Mg4Zr5Ni6 (space group #38) by PBEsol, Reuss's bound at 300 K -> PBEsol-calculated K_Reuss at 300 K 105 GPa